Task: estimate the HSE06-D3(BJ)//r²SCAN+rVV10 result for the reaction C4H9S* + H* → BuSH at a full inhibitor layer of butanethiol (bound by BuSH + OH* → C4H9S* + H2O; 3.8 per nm²) on hydroxylated monoclinic HfO2(-111), with 2.3 terminal OH and 2.3 bridging OH per nm² (1.31 nm² cell) (remark: r2SCAN+rVV10 missed its lab check on layers' densities and losses; the saddle may be that of another motion).
Answer: ΔE‡ 0.94 eV

Q: What does optB88-vdW//r²SCAN+rVV10 give for the reaction MeSO3H → CH3O3S* + H* (by C-H scission; MeSO3H = methanesulfonic acid) on clean (0001) facet of Ru (surface cell area 1.01 nm²) (remark: r2SCAN+rVV10 missed its lab check on barriers; a lower, reacted state exists)?
A: The activation barrier from the adsorbed state is 0.72 eV.

Q: What does rev-vdW-DF2//r²SCAN+rVV10 give for the reaction Mo(C6H6)2 → C12H11Mo* + H* (by C-H scission) at a full inhibitor layer of acetylacetone (enol) (bound by Hacac → C5H7O2* + ½ H2; 2.7 per nm²) on clean (110) facet of W (surface cell area 1.48 nm²) (remark: not checked against measurements; an unconfirmed saddle; the top may be a constrained point on the way into the layer)?
A: The activation barrier from the adsorbed state is 3.25 eV.

Task: estimate the r²SCAN+rVV10 result for the reaction [C6H5N]H* + InCp → [C6H5N]In* + CpH (InCp = (cyclopentadienyl)indium) at a full inhibitor layer of aniline (bound by aniline → C6H6N* + ½ H2; 4.5 per nm²), less one molecule per cell, on TiN(100) (clean surface) (surface cell area 1.78 nm²) (remark: not checked against measurements; its electronic state is in doubt).
Answer: activation barrier from the adsorbed state 1.38 eV

Task: estimate the RPBE//r²SCAN+rVV10 result for the reaction HfCp2Cl2 → Hf(C5H5)Cl2* + C5H5* (with further changes of bonds; HfCp2Cl2 = dichlorobis(cyclopentadienyl)hafnium) on amorphous RuO2 film on Ru(0001) bearing 3.8 OH/nm² (model of the native oxide on Ru) (surface cell area 1.57 nm²) (remark: r2SCAN+rVV10 missed its lab check on barriers; a lower path may exist; includes a rearrangement of the surface; its electronic state is in doubt; one patch of a glass that a learned potential made; other bonds change too).
Answer: activation barrier from the adsorbed state 1.04 eV

Q: What does HSE06-D3(BJ)//r²SCAN+rVV10 give for the reaction Ru(dmbd)(CO)3 → Ru(dmbd)(CO)2* + CO (Ru(dmbd)(CO)3 = tricarbonyl(2,3-dimethylbutadiene)ruthenium) on β-Si3N4(0001) with 6.0 Si-H and 6.0 NH per nm² (1.50 nm² cell) (remark: r2SCAN+rVV10 missed its lab check on barriers)?
A: The activation barrier from the adsorbed state is 2.18 eV and the ETS relative to the separated reactants is 1.45 eV.

Task: estimate the r²SCAN+rVV10 result for the reaction HfCp2Me2 → HfC6H8* + C5H5* + CH3* (in which further bonds part too; HfCp2Me2 = bis(cyclopentadienyl)dimethylhafnium) on clean (110) facet of Mo (surface cell area 1.12 nm²) (remark: this method missed its lab check on barriers; a higher saddle may lie on the way; other bonds change too; the adsorbed molecule has a nearly broken bond; the saddle covers only part of the step).
Answer: activation barrier from the adsorbed state 0.14 eV

Task: estimate the optB88-vdW//r²SCAN+rVV10 result for the reaction O-H* + MoCl5 → O-MoCl4* + HCl at a full inhibitor layer of (dimethylamino)trimethylsilane (bound by SiMe3(NMe2) + H* → SiC3H9* + C2H7N; 3.4 per nm²), less one molecule per cell, on 2×1 reconstruction of Si(100) with one OH and one H coadsorbed on each dimer and OH at the same end of every dimer in a row (surface cell area 1.18 nm²) (remark: not checked against measurements; an electron may have moved between the precursor and the surface; its electronic state is in doubt).
Answer: activation barrier from the adsorbed state 1.44 eV

Task: estimate the optB88-vdW//r²SCAN+rVV10 result for the reaction SiMe2Cl2 → SiMe2Cl* + Cl* (SiMe2Cl2 = dichlorodimethylsilane) on bare Cu(111) (0.88 nm² cell) (remark: r2SCAN+rVV10 missed its lab check on barriers).
Answer: activation barrier from the adsorbed state 0.95 eV and ETS relative to the separated reactants 0.44 eV

Task: estimate the optB88-vdW//r²SCAN+rVV10 result for the reaction Ru(EtCp)* + H2 → RuH* + EtCpH on amorphous Al2O3 with 7.2 OH per nm² after the reaction O-H* + Ru(EtCp)(NC4H4) → O-Ru(EtCp)* + pyrrole (surface cell area 1.11 nm²) (remark: not checked against measurements; from a constrained structure, not a true saddle; one patch of a glass that a learned potential made; the precursor's own reaction is doubtful; the reference surface relaxed to a lower form; the slab has a lower form).
Answer: activation barrier from the adsorbed state 0.85 eV and ETS relative to the separated reactants 0.68 eV

Task: estimate the r²SCAN+rVV10 result for the reaction Ru(EtCp)* + H2 → RuH* + EtCpH on methylated amorphous SiO2 (a model of SiOCH), with 2.8 Si-CH3 and 1.4 OH per nm², carrying the product of O-H* + Ru(EtCp)(NC4H4) → O-Ru(EtCp)* + pyrrole (surface cell area 1.45 nm²) (remark: not checked against measurements; from a constrained structure, not a true saddle; one patch of a glass that a learned potential made; the adsorbed and transition states count from slightly different forms of the surface; the reference surface relaxed to a lower form; the slab may have a lower form).
Answer: activation barrier from the adsorbed state 1.09 eV

Task: estimate the RPBE//r²SCAN+rVV10 result for the reaction Ru(EtCp)2 → C14H17Ru* + H* (by C-H scission, on the surface's metal atoms; Ru(EtCp)2 = bis(ethylcyclopentadienyl)ruthenium) on distorted cubic TaN(100), bare (surface cell area 1.54 nm²) (remark: r2SCAN+rVV10 missed its lab check on barriers; a higher saddle may lie on the way; a structure isn't fully relaxed; its electronic state is in doubt; the ideal slab's distortion is peculiar to this cell).
Answer: activation barrier from the adsorbed state 1.85 eV and ETS relative to the separated reactants 2.41 eV

Q: What does r²SCAN+rVV10 give for the reaction Ge-H* + Si3H8 → Ge-SiH(SiH3)2* + H2 on Si0.5Ge0.5(100)-(2×1), with one H on each dimer atom (1.22 nm² cell) (remark: this method missed its lab check on barriers; one random arrangement of the alloy)?
A: The activation barrier from the adsorbed state is 1.91 eV and the ETS relative to the separated reactants is 1.46 eV.